Computed values

Q: What does PBE give for a neutral Vac_V center in Nb2VN3 in P-6m2, hexagonal (periodic cell with 24 atoms)?
A: The D(E) averaged from about 0.4 eV below to about 0.4 eV above E_F is 0.376 states/eV per atom, the spin polarisation near the Fermi level is 22.96 %, the total spin magnetic moment of the cell is 1.342 μB and the highest spin magnetic moment among all atomic sites is 0.424 μB.

Q: What does PBE give for NiFe in P4mm?
A: The D(E) averaged from about 0.4 eV below to about 0.4 eV above E_F is 0.891 states/eV per atom, the spin polarisation near the Fermi level is -41.25 % and the highest spin magnetic moment among all atomic sites is 2.650 μB.
Measurements on Fe0.5Ni0.5 (alloy, Fm-3m) find an ordered moment of 2.6 μB (for Fe, neutron diffraction and magnetometry).

Q: What does r²SCAN give for a Rb_Cs center in CsHg2 in Fd-3m, cubic (site fraction 1/8) (remark: doubtful)?
A: The D(E) averaged from about 0.4 eV below to about 0.4 eV above E_F is 0.699 states/eV per atom.

Q: What does r2SCAN+D3(BJ)-ATM give for TaMoS2Se2 in P-6m2 (remark: doubtful)?
A: The D(E) averaged from about 0.4 eV below to about 0.4 eV above E_F is 0.373 states/eV per atom.

Task: estimate the PBEsol result for dhcp Pd in P63/mmc.
Answer: D(E) averaged from about 0.4 eV below to about 0.4 eV above E_F 1.781 states/eV per atom

Task: estimate the optB88-vdW result for an O_C center in TiMo3C2N2 in P-3m1, trigonal (25% O substitution).
Answer: D(E) averaged from about 0.4 eV below to about 0.4 eV above E_F 0.415 states/eV per atom

Task: estimate the r²SCAN result for a neutral Ir_W center in IrWO5 in Amm2, orthorhombic (periodic cell with 28 atoms).
Answer: D(E) averaged from about 0.4 eV below to about 0.4 eV above E_F 0.278 states/eV per atom

Q: What does PBEsol give for a neutral W_Al center (site 4 of 5) in ordered W0.5Mo0.5Al5 in P312, trigonal (periodic cell with 36 atoms)?
A: The D(E) averaged from about 0.4 eV below to about 0.4 eV above E_F is 0.292 states/eV per atom.

Q: What does revTPSS give for ordered AlW0.5Mo1.5 in P2/m, monoclinic?
A: The D(E) averaged from about 0.4 eV below to about 0.4 eV above E_F is 0.634 states/eV per atom.

Task: estimate the LDA result for LaPt5 in P6/mmm.
Answer: D(E) averaged from about 0.4 eV below to about 0.4 eV above E_F 0.702 states/eV per atom

Task: estimate the r²SCAN result for an As_Sn center (3-fold site) in Ge2Si3C3Sn2 in P3m1, trigonal (site fraction 1/6).
Answer: D(E) averaged from about 0.4 eV below to about 0.4 eV above E_F 0.157 states/eV per atom

Q: What does PBEsol give for Ta3NbSi4C8 in I-4m2?
A: The D(E) averaged from about 0.4 eV below to about 0.4 eV above E_F is 0.523 states/eV per atom and the energy of mixing ΔE_mix (reference states: NbSiC2 and TaSiC2, both in space group P-4m2) is -0.267 meV atom⁻¹.